Computed values

When CoLaO2 (R-3m, #166) is calculated with r²SCANh, the average volume per atom is 18 Å³/atom. When GaRh3Y2 (R-3m, #166) is calculated with r2SCAN meta-GGA, the average volume per atom is 18 Å³/atom. We ran HSE06 hybrid DFT on Na2LiVO4 (I-42m) and found that its calculated band-gap energy is 5.4 eV. When BeMo3 (Pm-3n, #223) is calculated with r2SCAN meta-GGA, the net magnetic moment μ is 0.0 μB/atom. We ran r2SCAN meta-GGA on CdCrO7S (P21, #4) and found that its elastic shear modulus is 13 GPa and its modulus of elasticity in tension is 31 GPa. When cadmium metatitanate (P-31c, #163) is calculated with r2SCAN meta-GGA, the crystallographic density D_x is 5.82 g/cm^3 and the E_coh is 5.36 eV atom⁻¹. When CdTiO3 (perovskite, Pnma) is measured, the density is 6.32 g/cm³. When SrCdPb (C2/m) is calculated with r2SCAN meta-GGA, the average volume per atom is 31 Å³/atom. We ran r²SCAN+rVV10 on Mn2LiRbP2 (P4/nmm, #129) and found that its largest atomic magnetic moment is 3.85 μB, its magnetization is 0.00 T and its E(lowest non-FM order) − E(FM) is -493 meV per magnetic atom.